With r2SCAN, we obtain for an orthorhombic In2 N3 Sc1(010) slab in Immm (11.6 Å film) an ionization energy of 4.23 eV.

Calculations on an orthorhombic Al6 Fe5 Ni1(010) slab in Cmmm (12.1 Å film) with PBEsol yield a density of states within about 0.2 eV of the Fermi level of 0.940 states/eV per atom, a spin polarisation near the Fermi level of -22.04 % and a largest spin moment on one atom of 1.926 μB.

Calculations on Zrᵢ⁰ in monoclinic O3 Sr1 Zr1 in C2/m (40-atom cell) with PBEsol (remark: doubtful: the moment doesn't fit the electron count, so bands are partly filled on this k-mesh) yield a calculated widest gap near the Fermi level of 2.110 eV and a calculated gap between filled and empty levels of 0.000 eV.

Calculations on Zn_{Cd}⁰ (next to 4 S) in trigonal Cd1 S3 Se1 Zn3 in P3m1 (48-atom cell) with DD-RSH-CAM yield a calculated widest gap near the Fermi level of 2.264 eV and a calculated gap between filled and empty levels of 2.264 eV.

With PBEsol, we obtain for tetragonal Al2 Co1 Ta1 in P4/mmm a density of states within about 0.2 eV of the Fermi level of 0.468 states/eV per atom, a mean Fermi velocity of 3.233 10⁵ m/s, a shear modulus (Hill average) of 99.45 GPa, a Young's modulus (Hill average) of 251.5 GPa, an elastic constant C11 of 325.5 GPa and an elastic constant C12 of 93.66 GPa.

Calculations on the (11-20) surface of LaHfSbO6 in P312 (8.1 Å film) with r2SCAN yield a surface energy of 1.42 J/m².

With optPBE-vdW, we obtain for a tetragonal Co2 Si1 Zn1(110) slab in P4/mmm (11.4 Å film) a density of states within about 0.2 eV of the Fermi level of 0.697 states/eV per atom.

With PBEsol, we obtain for hexagonal Al1 C1 O1 Y1 in P6₃mc a hole mass (harmonic mean over directions) of 0.637 m_e, a shear modulus (Hill average) of 103.2 GPa, a Young's modulus (Hill average) of 255.3 GPa, an elastic constant C11 of 300.1 GPa and an elastic constant C12 of 80.84 GPa.